Simulation summary

Compound	Functional	Remark	Result
a single W adatom on Cu(110) under 3% of biaxial compression	r2SCAN+rVV10	not checked against measurements; the adatom is metastable, as it's lower once it enters or rearranges the surface; the adatom is partly embedded, or the surface buckles under it	hopping diffusion barrier E_hop along the lowest-barrier direction 0.439 eV; surface migration energy by the hopping mechanism, second easiest direction 2.156 eV; exchange diffusion barrier with a surface atom 0.142 eV
In adatom on Rh(111)	PBEsol	the same calculation in r2SCAN+rVV10 missed its lab check on barriers	hopping diffusion barrier E_hop along the lowest-barrier direction 0.081 eV
O adatom on Al(100)	PBEsol	the same calculation in r2SCAN+rVV10 missed its lab check on barriers; the adatom is metastable, as it's lower once it enters or rearranges the surface; it may sink or react before it hops; the adatom is partly embedded, or the surface buckles under it	hopping diffusion barrier E_hop along the lowest-barrier direction 0.347 eV